[r²SCAN+rVV10 with HSE06 band edges] orthorhombic LaGaO3 (110) on rhombohedral Ga2O3 (01-12): valence offset (film less substrate) = 0.0534 eV, conduction offset (film less substrate) = 0.923 eV
[r²SCAN+rVV10 with HSE06 band edges] cubic GeTe (110) on trigonal Ge3N4 (10-10): valence offset (film less substrate) = 2.03 eV, conduction offset (film less substrate) = -1.51 eV
[r²SCAN+rVV10 with HSE06 band edges] cubic Li2O (111) on rhombohedral SrCN2 (11-20): valence offset (film less substrate) = -0.149 eV, conduction offset (film less substrate) = 2.11 eV
[r²SCAN+rVV10 with HSE06 band edges] cubic SiC2N4 (100) on cubic CrN (100): valence offset (film less substrate) = -1.46 eV, conduction offset (film less substrate) = 2.49 eV
[r²SCAN+rVV10 with HSE06 band edges] cubic CaSe (100) on trigonal Ba5Ta4O15 (0001): valence offset (film less substrate) = 2.50 eV, conduction offset (film less substrate) = 0.998 eV
[r²SCAN+rVV10 with HSE06 band edges] Ia-3 Gd2O3(110) on I-42d CuAlSe2(110) (remark: 4f levels left out): valence offset (film less substrate) = -2.80 eV, conduction offset (film less substrate) = 0.285 eV
[r²SCAN+rVV10 with HSE06 band edges] tetragonal Tb2O2Te (103) on cubic CaF2 (110), fit 2 (remark: 4f levels left out): valence offset (film less substrate) = 6.09 eV, conduction offset (film less substrate) = -1.64 eV
[r²SCAN+rVV10 with HSE06 band edges] tetragonal CaO2 (001) on cubic SrSe (100): valence offset (film less substrate) = -1.53 eV, conduction offset (film less substrate) = 0.644 eV
[r²SCAN+rVV10 with HSE06 band edges] orthorhombic V2MoO8 (010) on hexagonal ZnS (10-10) [4H polytype]: valence offset (film less substrate) = -1.14 eV, conduction offset (film less substrate) = -2.63 eV
[r²SCAN+rVV10 with HSE06 band edges] rhombohedral Al2O3 (0001) on hexagonal CdS (0001)A: valence offset (film less substrate) = -1.53 eV, conduction offset (film less substrate) = 4.47 eV
[r²SCAN+rVV10 with HSE06 band edges] cubic GaN (110) on orthorhombic SrHfO3 (001): valence offset (film less substrate) = 1.69 eV, conduction offset (film less substrate) = -1.05 eV
[r²SCAN+rVV10 with HSE06 band edges] F-43m InSb(110) on Pm-3m CsPbBr3(110): valence offset (film less substrate) = 0.956 eV, conduction offset (film less substrate) = 0.0223 eV
[r²SCAN+rVV10 with HSE06 band edges] Pm-3m Sr3BiN(100) on P4/nmm WO3(001): valence offset (film less substrate) = 1.86 eV, conduction offset (film less substrate) = 0.925 eV
[r²SCAN+rVV10 with HSE06 band edges] trigonal Mg3Sb2 (0001) on rhombohedral CrI3 (0001): valence offset (film less substrate) = 1.12 eV, conduction offset (film less substrate) = 0.159 eV
[r²SCAN+rVV10 with HSE06 band edges] trigonal HfS2 (0001) on cubic SrSe (100): valence offset (film less substrate) = -1.53 eV, conduction offset (film less substrate) = -2.62 eV
[r²SCAN+rVV10 with HSE06 band edges] cubic MgAl2O4 (100) on rhombohedral Cs2O (10-14): valence offset (film less substrate) = -4.24 eV, conduction offset (film less substrate) = 0.762 eV
[r²SCAN+rVV10 with HSE06 band edges] cubic NaCl (100) on trigonal Ba3MgNb2O9 (01-11): valence offset (film less substrate) = 0.00875 eV, conduction offset (film less substrate) = 2.44 eV
[r²SCAN+rVV10 with HSE06 band edges] monoclinic XeF3 (010) on trigonal HfS2 (0001): valence offset (film less substrate) = -2.14 eV, conduction offset (film less substrate) = 0.241 eV
[r²SCAN+rVV10 with HSE06 band edges] R-3m Sb2Te3(0001) on Pnma SrTa2O6(101): valence offset (film less substrate) = 2.10 eV, conduction offset (film less substrate) = -2.49 eV
[r²SCAN+rVV10 with HSE06 band edges] tetragonal NiF2 (110) on cubic KH (100): valence offset (film less substrate) = -2.06 eV, conduction offset (film less substrate) = -0.581 eV
[r²SCAN+rVV10 with HSE06 band edges] rhombohedral TlErS2 (0001) on tetragonal BaTiO3 (100) (remark: 4f levels left out): valence offset (film less substrate) = 0.577 eV, conduction offset (film less substrate) = -0.895 eV
[r²SCAN+rVV10 with HSE06 band edges] hexagonal BN (0001) on rhombohedral KLaO2 (0001): valence offset (film less substrate) = -3.72 eV, conduction offset (film less substrate) = -3.33 eV
[r²SCAN+rVV10 with HSE06 band edges] rhombohedral CaSnO3 (0001) on trigonal HfSe2 (0001): valence offset (film less substrate) = -0.930 eV, conduction offset (film less substrate) = 2.87 eV
[r²SCAN+rVV10 with HSE06 band edges] tetragonal SrHBr (001) on orthorhombic Rb2S5 (001): valence offset (film less substrate) = -1.26 eV, conduction offset (film less substrate) = 0.755 eV